Simulation summary

| compound | space group | system | theory | remark | result |
|---|---|---|---|---|---|
| orthorhombic lutetium monosilicide (LuSi) | Cmcm, #63 | no grain boundaries, completely diffuse surface scattering, orientation average | r2SCAN with spin–orbit coupling + a Boltzmann size-effect model | not checked against measurements; its bulk resistivity comes from a calculation that missed its lab check | resistivity at 295 K for a film thickness of 5 nm 62.3 micro-ohm cm; resistivity at 295 K for a film thickness of 10 nm 47.0 micro-ohm cm; resistivity at 295 K for a film thickness of 20 nm 38.9 micro-ohm cm; resistivity at 295 K for a film thickness of 50 nm 34.3 micro-ohm cm |
| fluorite-type AuIn2 | - | (110)-oriented single crystal, current direction [1-10], completely diffuse boundary scattering at the surfaces | r2SCAN + a Boltzmann size-effect model | not checked against measurements; its bulk resistivity comes from a calculation that missed its lab check | resistivity at 295 K for a film thickness of 5 nm 17.3 micro-ohm cm; resistivity at 295 K for a film thickness of 10 nm 12.8 micro-ohm cm; resistivity at 295 K for a film thickness of 20 nm 10.3 micro-ohm cm |